compound & space group & system & lab value & functional & remark & net magnetization [μB/atom] \\
\hline
Sn₃AgCo₃ & Cm, No. 8 & - & - & AM05 & - & 0.16 \\
MnSi6 & Cmcm & on the lattice of MnAl6 & - & optB86b-vdW & - & 0.19 \\
Cr3Ge & Fm-3m & +0.5% biaxial strain in the (111) plane & - & PBEsol & - & 0.46 \\
FeBiNa₂O₄ & P2/m, No. 10 & constrained to the Na₂TlFeO₄ lattice & - & r²SCAN & - & 0.00 \\
Ni₂Pt₂CoMn & P2/m, No. 10 & - & - & PBEsol & - & 1.11 \\
MnPt2Sb & I4/mmm & on the lattice of MnRh2Sb & - & OFR2 & - & 1.02 \\
UPt2Sn & P63/mmc & +1.6% biaxial strain in the (0001) plane & - & BEEF-vdW & - & 0.58 \\
C₃₀H₁₆N₉ & P1̄, No. 2 & under an applied pressure of 1 GPa & - & BEEF-vdW & - & 0.02 \\
Rh₂CoSe₄ & C2/m, No. 12 & shear strain of +5.4% between the [001] and [010] directions & - & PBEsol & - & 0.10 \\
SnFeAg₂S₄ & Fmm2, No. 42 & (001) in-plane biaxial strain of -2% & - & PBEsol & - & 0.00 \\
Mo2RuCo3 & R-3m & - & - & PBEsol & - & 0.43 \\
Zn₃Pd₂Ce & P6/mmm, No. 191 & - & - & MS-B86bl & - & 0.20 \\
V₃MgN & Pm3̄m, No. 221 & constrained to the MgTi₃N lattice & - & MS0 & - & 0.88 \\
ZnEuSbF & P4/nmm, No. 129 & shear strain of +1.5% between the [001] and [100] directions & - & r²SCAN & - & 1.74 \\
V₆Fe₇ & R3̄m, No. 166 & - & - & PBEsol & doubtful & 0.29 \\
AgGdOSe & P4/nmm, No. 129 & - & - & r²SCAN & - & 1.75 \\
AlCu₁₄Mn & P4/mmm, No. 123 & - & - & r²SCAN & - & 0.28 \\
CoIr₂Mn₄ & R3̄m, No. 166 & constrained to the Ti₄Ir₂Co lattice & - & PBEsol & - & 2.06 \\
Pd₃Co & R3̄m, No. 166 & under an applied pressure of 5 GPa & Pd3Co (phase not stated) at ambient pressure: saturation moment per atom = 0.84 μB & r²SCAN & - & 0.75 \\
Al₇Co₅ & Amm2, No. 38 & shear strain of +4.5% between the [100] and [010] directions & - & r²SCAN & - & 0.25 \\
Mn₄NbSc₃ & Pmmm, No. 47 & - & - & r²SCAN & - & 1.10 \\
AlNiPt₂Co₂ & C2/m, No. 12 & 120° spiral spin structure & - & vdW-DF2 & - & 0.00 \\
GaCr & P2₁, No. 4 & - & - & TM & - & 0.00 \\
Fe₂Ba₃O₅ & Immm, No. 71 & - & - & HSE06 & - & 0.80 \\
AmRbO₂F₂ & R3̄m, No. 166 & (112̄0) in-plane biaxial strain of +0.75% & - & HSE06 & - & 0.67 \\
FeCdC₂O₆ & R3̄, No. 148 & AFM, alternating (101̄0) planes & - & HSE06 & - & 0.00 \\
Hf2MoSe6 & C2/m & - & - & LDA & - & 0.12 \\
Co5Ni3Ag2 & Amm2 & on the lattice of Co5Ni3Cu2 & - & r²SCAN & - & 1.08 \\
Cr3Au5 & Cmmm & +3% biaxial strain in the (001) plane & - & vdW-DF2 & not the ground state & 1.50 \\
InFe₂Ti & P4/mmm, No. 123 & parallel spin alignment & - & PBEsol & - & 0.19 \\
CoRuSc₄ & P4/mmm, No. 123 & (001) in-plane biaxial strain of +1% & - & PBEsol & - & 0.11 \\
GaFeZr₂C & P4/mmm, No. 123 & - & - & r²SCAN & not the ground state & 0.49 \\